Simulation summary

PdPt5Ag2 (Immm, orthorhombic), uniaxial strain ∥ [001]: +1.6%, transverse dimensions constant
functional: DFT (LDA)
density of states within about 0.2 eV of the Fermi energy: 0.996 states/eV per atom

Co3CuAl2 (P4mm, tetragonal), +3% (001) biaxial strain, out-of-plane dimension fixed
functional: DFT-PBEsol
density of states within about 0.2 eV of the Fermi energy: 0.732 states/eV per atom
spin polarization around the Fermi energy: -32.06 %
largest local spin magnetic moment μ_spin: 1.465 μB
strain energy: 22.97 meV/atom
avg. in-plane stress (+ = tension): 10.01 GPa

BaLiSi (P63/mmc, hexagonal)
functional: DFT (r2SCAN)
density of states within about 0.2 eV of the Fermi energy: 1.468 states/eV per atom
Drude plasma energy ħω_p averaged over directions: 2.804 eV
ab-plane unscreened plasma frequency: 2.980 eV
c-axis Drude plasma frequency: 2.412 eV
orientation-averaged ρλ product: 15.13 10⁻¹⁶ Ω m²
resistivity–mean free path product in the basal plane: 13.45 10⁻¹⁶ Ω m²

Mg2Al (P63/mmc, hexagonal)
functional: DFT-PBEsol
density of states within about 0.2 eV of the Fermi energy: 0.425 states/eV per atom
Drude plasma energy ħω_p averaged over directions: 8.356 eV
ab-plane unscreened plasma frequency: 8.168 eV
c-axis Drude plasma frequency: 8.720 eV
orientation-averaged ρλ product: 8.422 10⁻¹⁶ Ω m²
resistivity–mean free path product in the basal plane: 8.751 10⁻¹⁶ Ω m²